First-principles data

Ba4In2Te2S5 (P4/mbm) was studied in r²SCAN+rVV10, where its bulk modulus equals 39 GPa.

rock-salt EuS (Fm-3m) was studied in r²SCAN+rVV10, where its bulk modulus equals 57 GPa. Measurements on EuS (Fm-3m) find a bulk modulus of 60 GPa.

CaAg2SiS4 (I222) was studied in r²SCAN, where its bulk modulus equals 48 GPa.

Within r²SCAN, CoNi5 (Cmmm) is found to have a bulk modulus of 218 GPa.

VNi6Ge (P4/mmm) was studied in r²SCAN, where its bulk modulus equals 224 GPa.

Zr2ZnN (R-3m) was studied in r²SCAN, where its bulk modulus equals 136 GPa.

Within r²SCAN+U, Rb2CoF4 (I4/mmm) is found to have a bulk modulus of 47 GPa.

La3ScSn12 (P4/mmm) was studied in r²SCAN, where its bulk modulus equals 60 GPa.

Within r²SCAN, Ta4Zn5 (I4/mmm) is found to have a bulk modulus of 149 GPa.

Within r²SCAN, Y3NiPd2In3 (P-62m) is found to have a bulk modulus of 94 GPa.

LaAg2Zn4 (I4/mmm) was studied in r²SCAN, where its bulk modulus equals 85 GPa.

Within r²SCAN+rVV10, Cs4SnO4 (P21/c) is found to have a bulk modulus of 29 GPa.

Ni6O7 (P-1) was studied in r²SCAN+U, where its bulk modulus equals 176 GPa.

TaMnSi (P-62m) was studied in r²SCAN, where its bulk modulus equals 170 GPa.

PtB (I4/mmm) was studied in r²SCAN, where its bulk modulus equals 201 GPa.

Within r²SCAN, ScPd5Al2 (I4/mmm) is found to have a bulk modulus of 162 GPa.

Ba2Cr2Ti4O13 (C2/m) was studied in r²SCAN+U, where its bulk modulus equals 142 GPa.

HfZr2C2 (Immm) was studied in r²SCAN, where its bulk modulus equals 172 GPa.

Within r²SCAN, Sm4N2S3 (C2/m) is found to have a bulk modulus of 79 GPa.

CoRuS2 (P-4m2) was studied in r²SCAN+rVV10, where its bulk modulus equals 62 GPa.

Nd3B2N4 (Immm) was studied in r²SCAN, where its bulk modulus equals 158 GPa.

Within r²SCAN+rVV10, 2H-VTe2 (P63/mmc) is found to have a bulk modulus of 37 GPa.

Within r²SCAN, Sc3FeAl3Ge2 (P-62m) is found to have a bulk modulus of 103 GPa.

Cu3NiS4 (I-42m) was studied in r²SCAN, where its bulk modulus equals 88 GPa.

Within r²SCAN, MgTiIrAl (F-43m) is found to have a bulk modulus of 161 GPa.

Within r²SCAN, La3Pd2Al4 (C2/m) is found to have a bulk modulus of 71 GPa.

Ba7Al4Si9 (Fmm2) was studied in r²SCAN, where its bulk modulus equals 46 GPa.

Within r²SCAN, tetragonal Heusler Pt2MnGa is found to have a bulk modulus of 191 GPa.

Sc6Sn2B (Fm-3m) was studied in r²SCAN, where its bulk modulus equals 74 GPa.

TaNbGe (Pnma) was studied in r²SCAN, where its bulk modulus equals 198 GPa.

Within r²SCAN, SrTiNbIr2 (I-4m2) is found to have a bulk modulus of 137 GPa.

CaLa2SnO6 (R3) was studied in r²SCAN, where its bulk modulus equals 105 GPa.